Simulation summary

When a vanadium substitutional on silicon in zircon (ZrSiO4) is calculated with r2SCAN, the on-site magnetic moment of V in the -2 charge state, integrated over the PAW sphere is 2.21 Bohr magnetons. We ran r2SCAN on vanadium (V, which isn't a vacancy) on Hf's site in HfO2 (P42/nmc) (remark: this charge state isn't settled) and found that its on-site magnetic moment of V in the 0 charge state, integrated over the PAW sphere is 0.96 Bohr magnetons, its on-site magnetic moment of V in the -1 charge state, integrated over the PAW sphere is 1.85 Bohr magnetons and its on-site magnetic moment of V in the -2 charge state, integrated over the PAW sphere is 2.63 Bohr magnetons.